r2SCAN meta-GGA predicts that half-Heusler AsIrTi (space group F-43m, cubic) (at 300 K) has a lattice heat conductivity of 25 W m⁻¹ K⁻¹, a lattice thermal conductivity without isotope scattering of 26 W m⁻¹ K⁻¹, a phonon thermal conductivity for a grain size of 100 nm of 12 W m⁻¹ K⁻¹, a lattice contribution to the thermal diffusivity of 11 mm²/s, an isochoric heat capacity Cv of 2.23 MJ/(m³ K) and an anharmonic linewidth/frequency (heat-capacity-weighted, %) of 0.40.

r²SCAN+rVV10 gives MgInF3 (space group C2/m) (remark: without LO-TO splitting) an ω_max(Γ) of 538 1/cm.

r²SCAN+SOC predicts that n-type conduction in rhombohedral AgF7Y2 (space group R-3m, rhombohedral) has a Seebeck coefficient S at T = 900 K and doping concentration 1e+18 cm⁻³ of -616 μV K⁻¹, a Seebeck coefficient S at T = 900 K and doping concentration 1e+19 cm⁻³ of -418 μV K⁻¹, a Seebeck coefficient S at T = 900 K and doping concentration 1e+20 cm⁻³ of -224 μV K⁻¹ and a Seebeck coefficient S at T = 900 K and doping concentration 1e+21 cm⁻³ of -56 μV K⁻¹.

r²SCAN+U and HSE06 gives monoclinic HLiMnO5S (space group P2_1/c, monoclinic) a static k value of 7.

r2SCAN meta-GGA predicts that monoclinic La11O24Y5 (space group C2, monoclinic) has a maximum longitudinal piezoelectric stress coefficient of 0.10 C/m2, a maximum longitudinal piezoelectric strain coefficient of 0.6 pC/N, a largest shear piezoelectric modulus d of 1.2 pC/N, an absolute value of the hydrostatic piezoelectric modulus d_h of 0.6 pC/N, a largest longitudinal piezoelectric voltage constant of 4.5 mV m/N and a maximum thickness-mode electromechanical coupling coefficient k_t² of 0.0 %.

r2SCAN meta-GGA predicts that Na2SnO3 (space group C2/c) has a vibrational contribution to the free energy at 50 K of 59 meV atom⁻¹, a vibrational contribution to the free energy at 100 K of 58 meV atom⁻¹, a vibrational contribution to the free energy at 200 K of 49 meV atom⁻¹, a vibrational contribution to the free energy at 298 K of 33 meV atom⁻¹, a vibrational contribution to the free energy at 600 K of -56 meV atom⁻¹ and a vibrational contribution to the free energy at 1000 K of -231 meV atom⁻¹.

HSE06+SOC gives n-type conduction in tetragonal AlGaSb2 (space group I-42d, tetragonal) a (S²σ/τ)_max at T = 300 K subject to abs(S) ≥ 100 μV/K of 22 ×10¹⁰ W/(m K² s).

r2SCAN meta-GGA predicts that monoclinic CaN10Si7 (space group Pc, monoclinic) has a wavenumber of the most intense infrared band of 945 1/cm, a highest infrared intensity among the vibrational modes of 2963 km/mol, a total infrared absorption intensity of 22281 km/mol and a highest polar LO phonon frequency of 1208 1/cm.